- NbReSi (10-11) [P-62m]: DFT (r2SCAN) surface energy γ 2.5 J m-2
- MgNi4Zn8 [I4/mmm]: DFT (r2SCAN) V/N 13 A^3/atom